DFT results

crystal & space group & system & functional & remark & result & expt. \\
\hline
LaTiO2Se & P4/mmm & - & GGA-PBEsol & - & lowest optical-branch frequency at the BZ center (negative for an imaginary mode) -143.3 cm^-1 & - \\
Mg$_{2}$AgZn & Fm-3m & - & GGA-PBE & - & lowest optical-branch frequency at the BZ center (negative for an imaginary mode) 86.82 cm^-1 & - \\
tantalum nitride & P6$_{3}$/mmc & - & GGA-PBEsol & - & lowest optical-branch frequency at the BZ center (negative for an imaginary mode) 122.5 cm^-1 & - \\
BaSrO2 & R-3m & +0.75% shear strain between [0001] and [11-20] & PET-MAD-S 1.6 (machine-learned potential) & - & lowest optical-branch frequency at the BZ center (negative for an imaginary mode) 76.70 cm^-1 & - \\
L12 Ag$_{3}$In & - & - & rev-vdW-DF2 & - & lowest optical-branch frequency at the BZ center (negative for an imaginary mode) 90.17 cm^-1 & - \\
MgZn$_{2}$S$_{3}$ & P3m1 & - & GGA-PBEsol & - & lowest optical-branch frequency at the BZ center (negative for an imaginary mode) 30.59 cm^-1; one-third of the trace of the high-frequency dielectric tensor 5.362; long-wavelength index of refraction (isotropic average) 2.316; extraordinary minus ordinary refractive index -0.027 & - \\
cadmium indium selenide & P-42m & -2.4% uniaxial deformation along [100] & GGA-PBEsol & - & lowest optical-branch frequency at the BZ center (negative for an imaginary mode) 47.57 cm^-1 & - \\
ordered W$_{0.5}$Mo$_{0.5}$SSe & P3m1 & (0001) biaxial strain, ε$_{∥}$ = -4.5%, ε$_{⊥}$ = 0 & PBE+D3(BJ) & - & lowest optical-branch frequency at the BZ center (negative for an imaginary mode) 38.38 cm^-1; one-third of the trace of the high-frequency dielectric tensor 13.81; long-wavelength index of refraction (isotropic average) 3.716 & - \\
ordered Sc$_{0.8}$In$_{0.2}$N & I4/mmm & - & GGA-PBE & - & lowest optical-branch frequency at the BZ center (negative for an imaginary mode) 109.4 cm^-1 & - \\
ordered RbBr$_{0.75}$Cl$_{0.25}$ & Im-3m & - & MACE-MPA-0 (machine-learned potential) & - & lowest optical-branch frequency at the BZ center (negative for an imaginary mode) 26.99 cm^-1 & - \\
hafnium disulfide & P-3m1 & with the lattice vectors of HfSe$_{2}$ & optB88-vdW & - & lowest optical-branch frequency at the BZ center (negative for an imaginary mode) 125.5 cm^-1 & - \\
Li3N & P6/mmm & +1% biaxial strain in the (0001) plane, other dimensions held & GGA-PBEsol & doubtful & lowest optical-branch frequency at the BZ center (negative for an imaginary mode) -79.11 cm^-1; one-third of the trace of the high-frequency dielectric tensor 5.981; long-wavelength index of refraction (isotropic average) 2.446 & unstrained Li3N (P6/mmm): refractive index 2.12 (at 589 nm, only one index listed) \\